When AlGa2S3 (space group Cm) is calculated with HSE06+D3(BJ), the computed E_gap is 2.70 eV.
When the (10-10) face of tin arsenide (SnAs) (space group P63/mmc, #194) (6.9 Å thick film) is calculated with HSE06, the computed E_gap is 0.00 eV.
When Zr2TiSnO8 (space group C222, #21) is calculated with HSE06, the computed E_gap is 4.95 eV.
We ran HSE06 on Pt4In(001) (space group Imma, #74) (13.9 Å thick film) and found that its computed E_gap is 0.00 eV.
We ran TASK on SrCaGeO4 (space group Cmcm, #63) and found that its computed E_gap is 4.52 eV.
When AlVO4 (space group Fd-3m) is calculated with M06-SX (remark: doubtful: the cells may differ in a second way, such as a distortion that only some of them made, so their differences needn't come from the stated change), the computed E_gap is 5.12 eV.
We ran HISS on Cr3Fe3GeAs2(10-10) (space group P-62m, #189) (15.3 Å thick film) and found that its computed E_gap is 0.00 eV.
When barium titanate (BaTiO3) (space group C2/m, #12) is calculated with HISS, the computed E_gap is 6.17 eV. Experiment gives BaTiO3 (P4mm) a band gap of 3.23 eV.